{"compound": "wurtzite ZnO with La on 8.33% of the cation sites and compensating vacancies on 4.17% of the cation sites", "system": "stress-free, one quasi-random Zn42La4O48 cell", "method": "HSE06", "remark": "this method missed its lab check", "calculated energy gap (counting any defect levels) [eV]": 2.82}
{"compound": "monoclinic hafnium dioxide", "space_group": "P21/c", "system": "oxygen vacancy paired with an indium-for-hafnium substitution, defect charge -1, O site with CN = 3, host d(O–Hf) = 2.04–2.14 Å", "method": "r²SCAN", "remark": "such values missed their lab check, which had only other elements; the frozen core may make Hf's shifts 10 to 20% too large", "Hf 4f EB(defective) − EB(pristine) in the initial-state picture for an atom 2.5 Å from the defect centre [eV]": -0.24, "Hf 4f EB(defective) − EB(pristine) in the initial-state picture for an atom 2.6 Å from the defect centre [eV]": 0.10, "initial-state Hf 4f ΔBE referenced to the defect-free host (1 atom, distance to defect center 4.0 Å, algebraic minimum over 2 nonequivalent sites at that distance) [eV]": -0.38, "initial-state chemical shift of the hafnium 4f binding energy, referenced to the perfect lattice, for the atom with the higher value of 2 distinct kinds lying 4.0 Å from the centre of the defect [eV]": -0.04, "Hf 4f EB(defective) − EB(pristine) in the initial-state picture for an atom 4.1 Å from the defect centre [eV]": -0.38, "Hf 4f EB(defective) − EB(pristine) in the initial-state picture for an atom 4.7 Å from the defect centre [eV]": -0.36}
{"compound": "wurtzite gallium mononitride", "system": "cobalt at an interstitial site, charge +1, spin 1, about C3v symmetry, nucleus: N with 4 Ga at 1.94 to 2.06 Å and 1 Co at 2.13 Å, 2.13 Å from the atom with the most spin, mean of 3 alike", "method": "HSE06", "¹⁴N principal hyperfine coupling constant (smallest in magnitude) [MHz]": 4.97, "principal component of A(¹⁴N) with the second-largest magnitude [MHz]": 5.23, "¹⁴N HFC tensor principal value of greatest magnitude [MHz]": 7.70, "core polarisation term of the ¹⁴N isotropic HFCC [MHz]": -0.09}
{"compound": "gaseous CrOF4", "system": "name: tetrafluorooxochromium", "method": "B2GP-PLYP-D3(BJ)//ωB97X-D3(BJ)", "remark": "not checked against measurements; the double hybrid and the other functionals disagree; spin-contaminated", "first vertical ionization energy [eV]": 16.90}
{"compound": "SiH3(NMe2) adsorbed on bare β-Ga2O3(010)", "system": "molecular adsorption, coverage 0.73 nm⁻²", "method": "r²SCAN+rVV10", "remark": "the surface is metastable, as it has a lower form; at best metastable, as a reacted form is lower in r2SCAN+rVV10", "net QTAIM charge of the adsorbate [e]": 0.40, "ΔE_vac on adsorption [eV]": -0.45}
{"compound": "wurtzite ZnO with Mg on 33.3% of the cation sites", "system": "(0001) film at +1% biaxial strain, one quasi-random Zn32Mg16O48 cell, uniform polarization reversal through the layered hexagonal structure", "method": "r²SCAN+rVV10", "half the switched polarization along c [μC/cm²]": 77.8, "average displacement of the anions with respect to the cations [Å]": 1.133, "effective charge of an anion over its travel [e]": -2.03}
{"compound": "gaseous AsOBr⁺", "system": "doublet, cation of: bromooxoarsenic", "method": "ωB97X-D3(BJ)", "ZPE correction [eV]": 0.076}
{"compound": "[Co(H3SiO4)(H2O)5]+ in aqueous media", "system": "octahedral, quartet, ligand bound by 1 O, protonated at O ×3; ligand, in any protonation state: silicate", "method": "ωB97M-V/SMD//B3LYP-D4 with no outer waters", "intrinsic atomic orbital (IAO) charge of the Co atom [e]": 1.42, "H3SiO4 ligand group charge from intrinsic atomic orbital analysis [e]": -0.74, "mean q_IAO per H₂O ligand [e]": 0.06, "IAO partial charge of the most positively charged hydrogen atom [e]": 0.434, "Co spin population": 2.79}
{"compound": "amorphous In-Ga-Zn-O (In:Ga:Zn = 1:3:2)", "system": "O atom (bonded to 2 Ga and 2 Zn; 3.48 Å from the defect) at interstitial H (charge +1; as a hydroxyl; nearest metals Ga at 2.4 Å, Zn at 2.6 Å, In at 2.6 Å, Ga at 2.7 Å and Zn at 2.9 Å)", "method": "r²SCAN", "remark": "not checked against measurements; a learned potential made the glass; without the cell's charged background, about 0.2 eV higher per unit of positive charge; with the core hole its sign may differ", "initial-state oxygen 1s core-electron binding energy minus its mean value in the film without defects [eV]": 0.60, "change in the atom's initial-state O 1s binding energy on introducing the defect [eV]": 0.01}
{"compound": "bare α-Al2O3(0001)", "system": "C atom (bonded to H and 2 C) of intact adsorbed hexafluoroacetylacetone (enol), coverage 0.73 per nm²", "method": "r²SCAN ΔSCF on r²SCAN+rVV10 geometries", "remark": "not checked against measurements; at best metastable, as a reacted form is lower; a bond of the surface opens", "C 1s binding energy minus that of C attached to H and 2 C in gas-phase hexafluoroacetylacetone [eV]": -1.68, "initial-state part of the C 1s shift (relative to C bonded to H and 2 C in gaseous Hhfac) [eV]": -0.58, "final-state (screening) part of the C 1s shift (relative to C bonded to H and 2 C in gaseous Hhfac) [eV]": -1.10}
{"compound": "MoSi2", "system": "(2 2 -1) surface, C11b structure, unreconstructed, vicinal to (110), lowest-energy edge termination in PBEsol at midway chemical potentials, whose least coordinated atom is Si with 5 neighbours, with 1 more Si atom per period than the crystal and its terraces would have", "method": "r²SCAN+rVV10 on rescaled PBEsol geometries", "remark": "not checked against measurements", "surface formation energy (chemical potentials midway between the pure elements' limits) [J m-2]": 2.61}
{"compound": "OH-terminated amorphous SiO2 (4.1 OH nm⁻²)", "system": "etch step (*O)SiF3 + FNO(g) → *ONO + SiF4(g) (FNO breaking the last Si-O back bond; once the site has reacted with 2 HF), initial d(Si-F) = 1.56, 1.57, 1.57 Å and d(Si-O) = 1.60 Å at the reacting Si, 1.60 Å bond broken, cell area 1.45 nm²", "method": "transition-state theory on HSE06-D3(BJ)//r²SCAN+rVV10", "remark": "r2SCAN+rVV10 missed its lab check on barriers; a lower path may exist; one patch of a glass that a learned potential made; one site of one small amorphous model; the products lie above the transition state; the surface is metastable, as it has a lower form", "log10 of the elementary-step rate per free surface site in s⁻¹ from the gas at p = 1 Torr and T = 25 °C": -1.4, "log10 of the elementary-step rate per free surface site in s⁻¹ from the gas at p = 1 Torr and T = 250 °C": -0.1, "log10 of the elementary-step rate per free surface site in s⁻¹ from the gas at p = 1 Torr and T = 600 °C": 0.7, "log10 of the rate constant in s⁻¹ for reaction from the adsorbed state at 25 °C": 4.2, "log10 of the rate constant in s⁻¹ for reaction from the adsorbed state at 250 °C": 7.3, "log10 of the rate constant in s⁻¹ for reaction from the adsorbed state at 600 °C": 8.9}
{"compound": "hexagonal Laves phase zirconium dialuminide", "method": "rev-vdW-DF2", "maximum phonon frequency without LO-TO splitting [1/cm]": 471, "zero-point vibrational energy (ZPVE) [eV/atom]": 0.043, "lattice vibrational entropy at T = 298 K per mol of formula units [J/(mol K)]": 76.4}
{"compound": "the reaction COH* → CO* + H* on N-terminated ε-TaN(10-11)", "method": "harmonic transition-state theory on optB88-vdW//rev-vdW-DF2", "remark": "the same calculation in rev-vdW-DF2 missed its lab check on barriers", "200 °C forward rate constant, log10(k/s⁻¹)": 8.4, "300 °C forward rate constant, log10(k/s⁻¹)": 9.1, "400 °C forward rate constant, log10(k/s⁻¹)": 9.7, "log10(k_rev/s⁻¹) at 300 °C, per site at unit coverages": -0.9}
{"compound": "isolated neutral Al–Te atom pair", "system": "most stable electronic state found, E = 0 for the dissociated atoms", "method": "scalar-relativistic LDA", "remark": "not checked against measurements", "two-body interaction energy at 0.5 Å separation [eV]": 1268.2, "two-body interaction energy at 0.6 Å separation [eV]": 746.7, "two-body interaction energy at 0.7 Å separation [eV]": 460.4, "two-body interaction energy at 0.8 Å separation [eV]": 281.4, "two-body interaction energy at 0.9 Å separation [eV]": 174.6, "two-body interaction energy at 1 Å separation [eV]": 111.6}
{"compound": "(110) face of bare molybdenum", "system": "ordered monolayer of the phosphonic acid C8H19O3P (R-PO(OH)2 → RPO3* + H2, R = octyl), packing density 4.77 molecules/nm², 1 per supercell", "method": "rev-vdW-DF2", "remark": "this kind of calculation missed its lab check; such tilts were far too large", "tail tilt angle θ from the surface normal [deg]": 35}